First-principles data

DFT (r2SCAN) run on threefold-coordinated N with a dangling bond (bonded to three Ga) near the Al2SiO5/GaN(0001) interface, 1.1 Å into the GaN from interface 2, the N face, (000-1), of GaN against Al2SiO5, total charge +1, reaction: among the atoms of N-H + H on an anion, a step that breaks N-H and O-H and forms N-H and O-H (remark: one path at one site in one model; a more direct path may be much lower; the reactants have a lower arrangement; only H's modes are counted; not checked against measurements) finished: zero-point energy correction to the forward activation energy, with hydrogen = -0.119 eV, ZPE correction to Ea,fwd with D in place of H = -0.085 eV, ΔE_ZPE,rev (H) = -0.120 eV, zero-point correction to the reverse barrier with deuterium = -0.085 eV, ZPE correction to ΔE_rxn with ordinary hydrogen (protium) = 0.000 eV, zero-point energy correction to the reaction energy, with deuterium = 0.000 eV
transition-state theory with Eckart tunneling on PW6B95-D3(BJ)//ωB97X-D3(BJ) run on gas-phase ligand-exchange reaction HfH3F + SiH4 → HfH4 + SiH3F (remark: not checked against measurements) finished: log10 of the high-pressure-limit rate constant (cm³ molecule⁻¹ s⁻¹) at 100 °C = -27.8, log10 of the high-pressure-limit rate constant (cm³ molecule⁻¹ s⁻¹) at 200 °C = -24.1, log10 of the high-pressure-limit rate constant (cm³ molecule⁻¹ s⁻¹) at 300 °C = -21.8, log10 of the high-pressure-limit rate constant (cm³ molecule⁻¹ s⁻¹) at 400 °C = -20.2
DFT-PBEsol run on wz-AlN with a cation-site Y concentration of 8.33%, (0001) film at -1% biaxial strain, one quasi-random Al44Y4N48 cell, uniform polarization reversal through the layered hexagonal structure finished: Ps = ΔP/2 along the c axis = 131.0 μC cm⁻²
RPBE//rev-vdW-DF2 run on elementary step Ru(CH3CH(CH2)CH3)Cl(CO)3* + H* → RuCl(CO)3* + CH3CH(CH3)CH3* over RuAl(110) with mixed Al/Ru termination (remark: this method puts whole depositions too far uphill; a ligand is bound by another atom than usual) finished: reaction energy for separately adsorbed reactants and products = -0.28 eV
RPBE run on C diffusion along the coincidence interface of Cu(111) with O-terminated α-quartz SiO2(0001), matched at 4:1 surface cells, rotated by 0°, SiO2 strained by 2.8% and 2.8% (remark: the same calculation in r2SCAN missed its lab check; an idealized interface) finished: interstitial C migration energy along [-101] = 0.42 eV, interstitial C migration energy along [1-21] = 0.42 eV
RPBE//r2SCAN+rVV10 run on hexagonal La2O3 (0001), bare before modification, with 0.8 O/nm² substituted by 2 Cl each, 1.20 nm² cell finished: E_vac(modified) − E_vac(unmodified), each relative to the potential deep in the slab = 0.67 eV
HSE06 + one-dimensional multiphonon theory run on beta-Si3N4 (P63/m), C on Si's site next to C on Si's site, net spin 0 μB at charge 0 and 1 μB at charge -1, in a metastable form at charge -1 (remark: one charge is never the lowest (negative U); the pair isn't bound at some charges; other routes probably dominate; such values missed their lab check badly, and real capture can be far faster) finished: hole trapping cross-section at 300 K, direct multiphonon mechanism, trap charge -1 before capture = 3e-23 cm², hole trapping cross-section at 150 K, direct multiphonon mechanism, trap charge -1 before capture = 3e-23 cm², hole trapping cross-section at 450 K, direct multiphonon mechanism, trap charge -1 before capture = 8e-23 cm², Cp (300 K, direct multiphonon capture, defect charge q = -1 before capture) = 3.5e-16 cm³/s, Ea(σp) near 300 K, q = -1 before capture = 0.03 eV
hybrid DFT (HSE06) run on 4H-silicon carbide, phosphorus at the silicon position paired with scandium at the silicon position, 4H polytype, charge +1, spin 1/2, on the quasi-cubic site of Si and the quasi-cubic site of Si, about C1 symmetry, nucleus: Si with 4 C at 1.86 to 1.88 Å, 1.86 Å from the atom with the most spin (remark: the isotropic part lacks core polarization) finished: ²⁹Si principal hyperfine coupling constant (smallest in magnitude) = 26.8 MHz, ²⁹Si A-tensor principal component of second-largest magnitude = 29.1 MHz, largest-magnitude principal value of the ²⁹Si hyperfine tensor = 30.6 MHz
RPBE//rev-vdW-DF2 run on CH3CH(CH3)OH adsorbed on Ru(0001) precovered with 2,3-dimethylbutadiene at 1.3 molecules per nm², 1.59 nm² cell, dmbd: 2,3-dimethylbutadiene (remark: the same calculation in rev-vdW-DF2 missed its lab check on clean surfaces) finished: chemisorption or physisorption energy (negative if bound) = 0.13 eV
B3LYP-D4/C-PCM run on the second intermediate in the aqueous cleavage of the Ge-Ge bond of Ge(OGeH3)(GeH3)2-GeH3 (a cluster model of germanium under its native oxide) by water, 3 further explicit waters, in pure water, associative path; at this point: with the bond broken and a new group on the center finished: internuclear distance of the scissile Ge–Ge bond to the leaving group = 4.385 angstrom
r2SCAN ΔSCF on r2SCAN+rVV10 geometries run on aminated m-HfO2(001) surface with bridging NH2 and bridging OH coverages of 3.8 and 3.8 nm⁻², respectively, B atom (bonded to 3 F, and to O of the surface) of intact adsorbed BF3, coverage 0.95 per nm² (remark: not checked against measurements; the surface is metastable, as it has a lower form) finished: B 1s binding energy shift relative to B bonded to 3 F in gas-phase BF3 = -4.40 eV, initial-state B 1s chemical shift referenced to B bonded to 3 F atoms in the free BF3 molecule = -1.82 eV, core-hole screening part of the B 1s CLS relative to B coordinated to 3 F in an isolated BF3 molecule = -2.58 eV
r2SCAN+rVV10 run on clean InSb(110), reaction GaCl3(g) → GaCl2* + Cl* (dissociative adsorption; GaCl2 goes to the Sb atom and Cl to the In atom) at two bonded surface atoms (bare In and bare Sb), 1.80 nm² cell finished: d(Ga-Sb) of the new bond, product = 2.54 angstrom, d(Cl-In) of the new bond, product = 2.39 angstrom
HSE06 ΔSCF on r2SCAN geometries run on amorphous In-Ga oxide (In:Ga = 1:2), Ga atom (with a share of the trapped electrons; neighbours O at 1.87, 1.89, 1.96 and 1.98 Å; nearest metal In at 2.71 Å; 1.7 Å from the defect) at an O vacancy (charge 0; the missing O was bonded to 1 In and 2 Ga; nearest metals Ga at 1.7 Å, In at 1.8 Å, Ga at 2.4 Å, Ga at 3.4 Å and Ga at 3.4 Å) (remark: not checked against measurements; a learned potential made the glass; it may ionize in a larger cell) finished: ΔEB(Ga 2p) with respect to the pristine-film Ga average = -1.20 eV
ωB97M-V//ωB97X-D3(BJ) run on gas-phase DEA pathway of PH2(NiPr2) with PH2⁻ as the ionic fragment and NiPr2 as the neutral fragment (remark: not checked against measurements) finished: thermodynamic threshold (T = 0 K) = 1.54 eV
hybrid DFT (HSE06) run on 2H-aluminum nitride, scandium at the aluminum position paired with the aluminum vacancy, charge -2, spin 1/2, about C1 symmetry, nucleus: Al with 4 N at 1.86 to 1.89 Å, 1.89 Å from the atom with the most spin finished: e²qQ/h of ²⁷Al = -4.51 MHz, asymmetry of the EFG tensor = 0.89, N↑ − N↓ in the atom's Voronoi cell = 0.003 electrons, PAW-sphere s spin population of the atom = -0.003 electrons, p-projected spin magnetization within the atom's PAW sphere = -0.005 electrons, atomic d spin population ρd (PAW sphere) = 0.005 electrons
rev-vdW-DF2 run on bare Cu(110), ordered monolayer of the amine C4H11N (R-NH2 → RNH2*, R = butyl), 5.58 molecules per nm², 1 per cell (remark: this kind of calculation missed its lab check) finished: film thickness from the topmost atom of the uncoated substrate to the topmost atom of the monolayer, ignoring hydrogen = 7.1 angstrom
PBEsol on HSE06 geometries run on zinc-blende GeSi, palladium at the silicon position, an ordered alloy, charge -1, spin 1/2, about C1 symmetry, nucleus: Si with 4 Ge at 2.40 to 2.41 Å, 3.79 Å from the atom with the most spin (remark: not the lowest state that a search found; the ground state is unsure; sensitive to the k-mesh; rough, as it's sensitive to the k-mesh; the isotropic part lacks core polarization) finished: ²⁹Si a_iso = -10.8 MHz, ²⁹Si anisotropic HFCC A_aniso (A∥ = A_iso + 2A_aniso) = -1.89 MHz
ωB97X-D3(BJ) run on product complex of the gas-phase silylation Mo(CH2CHCH2)Cp(CO)2 + Si2Cl6 → Mo(SiCl3)Cp(CO)2 + SiCl3CH2CHCH2, singlet finished: scissile Mo–C bond distance = 2.30 angstrom, bond order (Mayer) of the Mo–C bond broken on going from reactants to products = 1.32, scissile Si–Si bond distance = 6.58 angstrom, Mayer bond order of the Si-Si bond cleaved in the reaction = 0.00, r_Mo–Si (bond formed during the reaction) = 2.48 angstrom, bond order (Mayer) of the Mo–Si bond formed on going from reactants to products = 0.90
DFT (r2SCAN) run on H interstitial near the Ge(001) interface with GeO2, 0.3 Å into the amorphous GeO2 from interface 1, bonded to 1 O at charge +1, bonded to 1 Ge at charge -1 (remark: one site in one model; includes a wider rearrangement of the stack; the same calculation in HSE06 missed its lab check) finished: Fermi energy relative to the Ge VBM at which charge states +1 and -1 are equally stable = 0.26 eV
r2SCAN+rVV10 on r2SCAN geometries run on Ag interstitial in a-ZrSiO4, mean over cells' lowest sites (remark: not checked against measurements; a learned potential made the glass) finished: double donor level (+/2+) above Ev = 0.09 eV
r2SCAN-D4/SMD//B3LYP-D4 run on aqueous-phase hydrolysis of the Zr-O linkage by water in the Zr(OH)3-OZr(OH)3 cluster representing ZrO2, no further explicit waters, etchant at 1 mol/L, hydrolysis (remark: this method missed its lab check; includes the metal's uptake of water; the metal may hold too few waters; forms with a further bridge, which can be much lower, were left out) finished: Gibbs free energy of association of the separated reactants into the reactant complex at 25 °C = -16.9 kJ mol⁻¹, free energy change from the separate reactants to the Zr-O bond-breaking transition state at 25 °C = 36.9 kJ mol⁻¹, product-complex free energy at 25 °C, referenced to the free reactants = 28.0 kJ mol⁻¹
hybrid DFT (HSE06) run on low-density amorphous InGaZnO4 (mass density 5.53 g/cm³) containing an O_i defect, at a site where it rests at charge 0 as a peroxide ion, with O bonded to Zn at 2.00 Å, In at 2.16 Å, and O bonded to Zn at 2.06 Å, Zn at 2.11 Å, In at 2.28 Å, Fermi level at the conduction band minimum, against ½O2 (remark: a learned potential made the glass; not checked against measurements, and a related check on crystals missed; one site in one model; includes a lasting rearrangement of the glass) finished: E_f (q = -2) = -1.06 eV
LAK on r2SCAN geometries run on SiC (polytype 3C, space group F-43m, dopant Pb, C-site dopant occupancy 6.25%, concentration 3.0×10²¹ cm⁻³), periodic array of neutral dopants, at the undoped r2SCAN lattice, no spin-orbit coupling (remark: not checked against measurements; the doped cell is a semimetal; the valence band edge is ill-defined) finished: calculated mean position of the Pb p gap level above E_VBM = 0.94 eV, calculated bottom of the Pb p level in the gap, above the valence band edge = 0.49 eV, calculated E_top(Pb p gap level) − E_VBM = 1.40 eV, occupancy of the Pb p level in the band gap = 100 %, share on Pb of the Pb p level in the gap = 33 %
LC-ωPBE-D3(BJ)/SMD//B3LYP-D4 run on aqueous cleavage of the Ge-Ge bond of GeH2-Ge on an edge of a ten-atom cage cut from germanium and capped with H, as on a (100) face (a cluster model of germanium) by water, 3 further explicit waters, in pure water, an alternative to the lowest path found, direct path with no adduct (remark: this method missed its lab check; rough, as a constrained structure stands in for a saddle; ωB97M-V's barriers for Ge and SiGe are far above those from measured etch rates) finished: ΔG‡ at 25 °C (maximum rise in G from the reactants or any prior minimum) = 193.4 kJ mol⁻¹
PBE0-D3(BJ)//ωB97X-D3(BJ) run on gas-phase insertion Ni(tmeda)Cl2 + SiF2 → Ni(SiClF2)(tmeda)Cl, tmeda: tetramethylethylenediamine (remark: the same calculation in ωB97M-V missed its lab check on transition metals' reaction enthalpies) finished: enthalpy change of the reaction at 298 K = -139.4 kJ mol⁻¹
HISS run on F occupying the oxygen site in amorphous 10:1:1 In-Ga-Zn oxide, at an O site originally bonded to Ga at 1.86 Å, Ga at 1.87 Å, Zn at 1.97 Å (remark: a learned potential made the glass; not checked against measurements; one site in one model; includes a lasting rearrangement of the glass) finished: incorporation energy of ½F2 into the O vacancy (initial charge +2, final charge +1, Fermi energy at the CBM, negative if exothermic) = -4.73 eV
PBEsol ΔSCF on r2SCAN+rVV10 geometries run on pristine Al(111), Cl atom (in Cl3Ti; bonded to Ti) of the adsorbed product of the step TiCl4 → TiCl3* + Cl*, coverage 0.91 per nm² (remark: not checked against measurements; the product may have lower forms) finished: ΔBE(Cl 2p3/2) vs. Cl bonded to Ti in TiCl4(g) (adsorbate-free surface work function Φ added) = -3.47 eV
DFT (r2SCAN) run on antiferrodistortive strontium titanate, cadmium at the titanium position, net spin 0 μB at charge 0 and 1 μB at charge -1 (remark: one charge is never the lowest (negative U); one vibration describes it poorly; the carrier changes its orbital on the way; depends on the cell's size; may include a distortion of the host itself; such barriers missed their lab check, and real ones can be far lower) finished: classical electron capture barrier at charge 0 from the configuration coordinate diagram = 0.17 eV
transition-state theory on ωB97M-V//r2SCAN+rVV10 run on α-cristobalite SiO2(101) with 4.9 single silanols per nm², reaction O-Ni(dmap)* + H2O → O-Ni(OH)* + Hdmap (co-reactant's ligand exchange; following O-H* + Ni(dmap)2 → O-Ni(dmap)* + Hdmap; the grafted Ni is bonded to one O of the surface; dmap = 1-dimethylamino-2-propoxo), 1.63 nm² cell (remark: r2SCAN+rVV10 missed its lab check on barriers; a higher saddle may lie on the way; the products lie above the transition state; the reference surface isn't in its lowest form; the reference surface relaxed to a lower form) finished: lg(k/s⁻¹), adsorbed state → TS, at 400 °C = 9.7
DD-r2SCAN run on zinc-blende GaAs (F-43m), Zn on Ga's site next to a vacancy of As, net spin 1 μB at charge +1 and 0 μB at charge 0, in a metastable form at charge 0 (remark: one charge is never the lowest (negative U); one vibration describes it poorly; from an extrapolated curve; such barriers missed their lab check, and real ones can be far lower) finished: Marcus hole-capture barrier, q = 0 = 0.11 eV
HSE06+rVV10 on r2SCAN+rVV10 geometries run on one W atom on free-standing monolayer 1T-TiS2 with one S vacancy in the upper face (remark: not checked against measurements; a lower path may be missing; assumes that the spin changes freely; at its deepest site the atom has taken the place of one Ti, which it pushed off) finished: ΔE‡ for passage through the sheet from the most stable site = 2.12 eV
HSE06 ΔSCF on r2SCAN geometries run on a-Ga-Zn-O (cation ratio Ga:Zn = 5:1), Ga atom (with a share of the trapped electrons; neighbours O at 1.91, 2.09, 2.18 and 2.27 Å; nearest metal Zn at 2.58 Å; 1.52 Å from the defect) at an O vacancy with one H 2.4 Å away (charge -1; as H on metal; the missing O was bonded to 2 Ga and 1 Zn; the metals nearest to the vacant site are Ga at 1.5 Å, Zn at 1.7 Å, Ga at 2.1 Å, Ga at 2.6 Å and Ga at 2.9 Å) (remark: not checked against measurements; a learned potential made the glass; metals trap two of the electrons; without the cell's charged background, about 0.2 eV higher per unit of positive charge) finished: ΔEB(Ga 2p) with respect to the pristine-film Ga average = -0.47 eV